monoclinic Na(H3PO4)(HSO4) (P21, no. 4) by r2SCAN+rVV10 → energy of formation -1.6 eV per atom
tetragonal tungsten bronze Ba3Nb5O15 by r2SCAN → energy of formation -3.1 eV per atom